First-principles data

r2SCAN+rVV10 run on Ni adatom on freestanding monolayer buckled arsenene (remark: not checked against measurements) finished: ΔH_f(q = 0) vs fcc Ni = 1.41 eV
rev-vdW-DF2 run on dissociation of adsorbed SiH3Cl into SiH2Cl* and H* on Si-terminated NbSi2(10-12) bearing 3.9 N(CH3)2 per nm², periodic surface cell of 1.53 square nanometres (remark: not checked against measurements; an adsorbed state may be short-lived) finished: surface reaction energy ΔE, each adsorbate in its own cell = -0.84 eV